Computed values

monoclinic hafnium oxide (P2₁/c, #14), hafnium-site scandium next to a missing oxygen atom (Sc_Hf–V_O), charge +2, spin 1/2, on the O site with 3 Hf at a mean 2.08 Å, about C1 symmetry, nucleus: O with 3 Hf at 2.04 to 2.19 Å, 2.56 Å from the atom with the most spin / r²SCAN on HSE06 geometries / nuclear quadrupole coupling constant of ¹⁷O -2.15 MHz / N↑ − N↓ in the atom's Voronoi cell 0.118 electrons
(101)-oriented alpha-cristobalite SiO₂ with 4.9 Q3 Si-OH surface sites per nm², band of the torsion of OH bonded to Si (one mode per cell) at the reacting site after the step Hf-O-H* + AlMe3 → Hf-O-AlMe2* + CH4 (earlier: HfCl4 binds at O-H and loses Cl as HCl, then H2O replaces the grafted group's Cl with OH, releasing HCl (three times)), in-plane cell area of 1.6 nm² / rev-vdW-DF2 (remark: not checked against measurements; the product may have lower forms) / absolute IR intensity A per cell (E-field perpendicular to the surface) 19 km/mol